Simulation summary

Compound; Symmetry; Functional; Remark; Magnetization M [μ_B/atom]; measured
ZrCoCu; Cmcm; r²SCAN; -; 0.00; -
NiGa14AlO24; #1; HSEsol; the magnetic order is undecided; 0.03; -
Nb4BeC2; #63; r²SCAN; -; 0.00; -
Ag2BiCuO4; #1; r²SCAN; -; 0.00; -
NaAu4In2; #139; r²SCAN; -; 0.00; -
LaBiOSe2; #129; r²SCAN+rVV10; -; 0.00; -
ZnGa2SnP4; I-42m; r²SCAN; -; 0.00; -
In3AlP4; P-43m; r²SCAN+rVV10; -; 0.00; -
RbGd2CuS4; #63; r²SCAN; -; 0.00; -
Co3Ni2; #166; r²SCAN; -; 1.39; Co0.6Ni0.4 (alloy, Fm-3m): saturation moment per atom 1.33 μB
Rb2Li2SiO4; #2; r²SCAN; -; 0.00; -
Ca2MnTaO6; #11; HSE; -; 0.00; -
Nb3Fe8Pt; R3m; r²SCAN; -; 1.42; -
Ag2Hg2Te3O12; #14; HSE; -; 0.00; -
TlAs; #2; r²SCAN+rVV10; -; 0.00; -
Y2CuS; Cmcm; r²SCAN; -; 0.00; -